Simulation summary

According to r2SCAN meta-GGA, Nb10Pb7 [P-31m] has an a-axis lattice constant of 8.275 Å, a length of lattice vector c of 6.078 Å, a theoretical density of 10.96 g/cm³, a mean nearest-neighbour (NN) spacing of 2.865 Å, a minimum distance from Pb to its nearest neighbors of 2.835 Å and a d_max from Pb to its first coordination shell of 3.742 Å.
At the PBE0 level, MnTiCl6 [R-3] shows a strong-absorption onset (α = 10 μm⁻¹) of 3.565 eV, a reflectivity at 589 nm of 13.59 %, an index of refraction at 589 nm of 2.167, an absorption index k at 589 nm of 0.000, an index of refraction at 193 nm of 1.791 and an absorption index k at 193 nm of 0.729.